Computed values

With PET-OMAD-S (machine-learned potential), we obtain for IrCu (No. 166) a Debye temperature from elastic constants of 369.0 K. Calculations on MgAlSe2I (P2/m) with GGA-PBEsol yield a Debye temperature from elastic constants of 225.8 K. Calculations on Sn3Ge8C (No. 6) with PET-OMat-S (machine-learned potential) yield a Debye temperature from elastic constants of 276.5 K. Calculations on bcc Fe (Im-3m) with GGA-PBE yield a Debye temperature from elastic constants of 486.3 K. In experiments on it, the Debye temperature is 460 K (α, calorimetric, specific heat).